With DD-PBE0 on HSE06 geometries, we obtain for B on Mg's site in MgO (Fm-3m) (charge 0, spin 1/2, about C3v symmetry, nucleus: Mg with 6 O at 2.05 to 2.38 Å, 3.89 Å from the atom with the most spin, mean of 3 alike) (remark: the isotropic part lacks core polarization) an isotropic hyperfine constant a(²⁵Mg) of -2.26 MHz and a b(²⁵Mg) = (A∥ − a)/2 of -0.17 MHz.